| Compound | Symmetry | Theory | Remark | Energy of mixing from Tl2AlF5 and Ag2AlF5 in the I4mm structure [meV/atom] |
|---|---|---|---|---|
| TlAg3Al2F10 | Pmm2 | LDA | doubtful: it includes the strain energy of another functional's geometry | -0.080 |